- Ca2MgH4P2O10 in P-1, +2% biaxial strain in the (001) plane: r²SCAN (remark: doubtful) hole mass (harmonic mean over directions) 3.106 m_e
- orthorhombic NiRh2 in Immm: MACE-MPA-0 (machine-learned potential) lowest optical phonon at the zone centre (negative if imaginary) 130.6 cm⁻¹